DFT results

At the HSE06 on r2SCAN geometries level, a Zn atom (bonded to 4 O; 3.33 Å from the defect) at an O vacancy holding one H (charge +1; as H on metal; the missing O was bonded to 2 In and 1 Zn; nearest metals Zn at 2.0 Å, In at 2.1 Å, In at 2.5 Å, Zn at 2.8 Å and Zn at 3.2 Å) in amorphous indium zinc oxide with an atomic In:Zn ratio of 1:5 (remark: such values missed their lab check; a learned potential made the glass) shows a quadrupole coupling C_Q of ⁶⁷Zn of 17.5 MHz. At the r2SCAN-D4//ωB97X-D3(BJ) level, the vapor-phase conversion of SiH3N(CH3)2 and In(CH3)3 into SiH2(CH3)(N(CH3)2) and InH(CH3)2 via exchange of ligands (remark: not checked against measurements) shows an activation enthalpy at 298 K (from separated reactants, singlet path) of 72.1 kJ/mol. At the r2SCAN on HSE06 geometries level, Hg replacing Sn in cassiterite (tin dioxide) (charge -1, spin 1/2, about C2h symmetry, nucleus: Sn with 6 O at 2.03 to 2.08 Å, 3.74 Å from the atom with the most spin, mean of 4 alike) shows a net spin on the atom (in its Voronoi cell) of 0.001 electrons. At the HISS level, a Si vacancy close to the SiO2/strained Si0.75Ge0.25(110) interface (in-plane lattice constant of Si) (8.7 Å into the Si0.75Ge0.25 from interface 1, at a site bonded to 4 Si, Fermi level at the VBM of Si0.75Ge0.25, against Si) (remark: one site in one model; a nearby site is lower; a lower state of another sort isn't counted; not converged with the cell's size; not checked against measurements) shows a formation energy (charge +1) of 4.55 eV.